Simulation summary

PBEsol on r2SCAN geometries run on fluorinated m-HfO2(-111) (18.3 F/nm²), one impact of a neutral 50 eV Xe atom, impinging normally, impact parameters 1.14 Å (F, 1.0 Å above the top) and 1.30 Å (Hf, 0.5 Å below the top), slab 0 K, at the peak-force instant for the projectile (remark: not checked against measurements; one trajectory, not a mean) finished: potential energy change ΔE_pot from the resting slab and far-off projectile = 18.96 eV
r2SCAN+rVV10 on r2SCAN geometries run on bare Mo(110) slab, one impact of a neutral 50 eV Ar atom, incident angle 75° (0° = normal), undeflected path 1.79 Å from one Mo and 1.24 Å from a second, both in the topmost layer, sample at 0 K, frame with the highest force on the projectile (remark: not checked against measurements; one trajectory, not a mean) finished: potential energy change ΔE_pot from the resting slab and far-off projectile = 2.77 eV